Computed values

polar orthorhombic (Pca21) HfO2 with N on 3.12% of the anion sites and compensating vacancies on 1.56% of the O sites ((111) film at +2% biaxial strain, Hf32O61N2 cell, lowest unconstrained path found for polarization reversal in 32 formula units) was studied in r²SCAN+rVV10, where its volume per cation site at the transition state equals 33.80 Å3 and its theoretical VBM–CBM gap (at the transition state) equals 4.19 eV.
Within G0W0@ωB97X-D3(BJ)//ωB97X-D3(BJ), gaseous GeCl2(CO) (name: carbonyldichlorogermanium) is found to have a BE of occupied level 7 (levels counted from the highest, degeneracies grouped) of 15.1 eV, a BE of occupied level 8 (levels counted from the highest, degeneracies grouped) of 17.3 eV and a BE of occupied level 9 (levels counted from the highest, degeneracies grouped) of 17.7 eV.
gaseous ZrS2 (name: zirconium disulfide) was studied in binary-encounter-Bethe (BEB) theory on G0W0 levels//ωB97X-D3(BJ) (remark: not checked against measurements), where its peak total electron-impact ionisation cross-section equals 15.3 Å² and its position of the maximum in the electron ionisation cross-section equals 54 eV.
Within r²SCAN with a full core hole, an O atom (neighbours Zn at 1.88 Å (which has 3 O), Ga at 1.94 Å (4 O), Zn at 2.13 Å (5 O), Zn at 2.15 Å (4 O); 2.12 Å from the defect) at an O vacancy (charge +2; the missing O was bonded to 4 Zn; nearest metals Zn at 1.9 Å, Zn at 2.0 Å, Zn at 2.3 Å, Zn at 2.4 Å and Ga at 2.9 Å) in amorphous Ga-Zn oxide (Ga:Zn = 1:5) (1 eV broadening, energy scale calibrated to ZnO's measured peak) (remark: not checked against measurements; a learned potential made the glass) is found to have a cross section at the 1st of 2 maxima in the O K-edge NEXAFS spectrum of 1.05 Mb and a X-ray absorption cross-section σ at the 2nd of 2 O K-edge peaks of 0.54 Mb.
An O atom (bonded to 3 Ga at 1.94 to 1.97 Å) in amorphous gallium-zinc oxide (5:1 Ga:Zn) (defect-free, melt-quenched sample 6) was studied in LAK on r²SCAN geometries (remark: such values missed their lab check; a learned potential made the glass), where its ¹⁷O NMR quadrupolar coupling parameter C_Q equals 2.86 MHz.
Within ωB97M-V/C-PCM//B3LYP-D4, the aqueous cleavage of the Zn-O bond of Zn(OH)(H2O)2-OZn(OH)(H2O)2 (a cluster model of an oxide of In, Ga, Zn or Sn, such as IGZO or ITO) by two HF (3 further explicit waters, etchant at 1 mol/L, its parts already together, a path on which the metal first binds the new group) (remark: this method missed its lab check; in ωB97M-V/SMD it lies below a neighboring minimum, so is no barrier from that side; includes the metal's uptake of water; the metal may hold too few waters; forms with a further bridge, which can be much lower, were left out) is found to have a ΔG(TS4) vs. separated reactants (Zn–O cleavage, 25 °C) of -51.8 kJ/mol.
Within RPBE, Co (P63/mmc, hexagonal) ((0001)[1-100] shear superimposed on a constant hydrostatic tensile stress of 2 GPa, other stress components relaxed, stress and strain relative to the hydrostatic state) is found to have a shear stress based on instantaneous area at a shear strain γ of 1.4% of 1.23 GPa, a shear stress based on instantaneous area at a shear strain γ of 3.5% of 2.98 GPa, a shear stress based on instantaneous area at a shear strain γ of 5.2% of 4.25 GPa, a shear stress based on instantaneous area at a shear strain γ of 6.1% of 4.71 GPa, a shear stress based on instantaneous area at a shear strain γ of 7% of 5.06 GPa and a shear stress based on instantaneous area at a shear strain γ of 8.8% of 5.17 GPa.
W at an interstitial site (W_i) in alpha-Al2O3 (charge +2, spin 1, about S6 symmetry, nucleus: W with 6 O at 2.08 Å and 2 Al at 2.31 Å, part of the defect and with the most spin) was studied in DD-PBE0 on HSE06 geometries (remark: transition-metal guests' couplings missed their lab check; the orbital term is left out, and may be large; the isotropic part lacks core polarization), where its anisotropic ¹⁸³W hyperfine coupling constant b (A∥ = a + 2b) equals -9.96 MHz.
the reaction AlH(N(CH3)3)* → Al(N(CH3)3)* + H* on Al/Cu-terminated θ-CuAl2(101) was studied in optB88-vdW//rev-vdW-DF2 (remark: the same calculation in rev-vdW-DF2 missed its lab check), where its forward activation barrier from the adsorbed reactant equals 0.31 eV.
Within hybrid DFT (HSE06), an O vacancy near the interface of amorphous Al2O3 on ZnO(11-20) (2.1 Å into the amorphous Al2O3 from interface 1, total charge +2, reaction: H in the O vacancy + H on a nearby anion → the vacancy + H2) (remark: one path at one site in one model; only one step of a longer route, starting from an intermediate; not checked against measurements) is found to have a barrier height for the reverse reaction of 0.40 eV.
Within optB86b-vdW on r²SCAN geometries, Pt on Sc's site in ScAl (Pm-3m) (rich limits set by the pure elements or spontaneous vacancies, ignoring other compounds) (remark: not checked against measurements; may not be converged with the cell's size) is found to have a solution energy of Pt under Sc-rich conditions, relative to bulk Pt of -0.65 eV and a solution energy of Pt under Al-rich conditions, relative to bulk Pt of -1.60 eV.
Cl at an interstitial site in a-In2O3 was studied in HSE06 (relaxed in HSE06) (remark: a learned potential made the glass; not checked against measurements; a lower hop is often missed; one hop doesn't show how mobile it is), where its SD of the lowest hop barrier over sites, Cl hopping at charge -1 equals 0.59 eV.